Computed values

1. a-InGaZnO4 (cooling rate 270 K/ps), O atom (bonded to 3 In and 1 Ga; 2.65 Å from the defect) at an O vacancy (charge 0; the missing O was bonded to 2 In and 1 Ga; nearest metals Ga at 1.6 Å, In at 1.7 Å, In at 2.5 Å, In at 3.5 Å and In at 3.5 Å): DFT (r2SCAN) (remark: such values missed their lab check; a learned potential made the glass) C_Q(¹⁷O) 3.03 MHz, electric-field-gradient (EFG) asymmetry η 0.40